Calculated properties

* cubic Ba2LuTaO6 (Fm-3m, #225): DFT-r2SCAN static dielectric constant 38
* monoclinic Sr2ScSbO6 (C2/m, #12): DFT-PBEsol static dielectric constant 22; vs expt.: Sr2ScSbO6 (tetragonal): static permittivity 12.5 (at 1 MHz)
* orthorhombic ScO(OH) (Cmc2_1, #36): r2SCAN+rVV10 static dielectric constant 11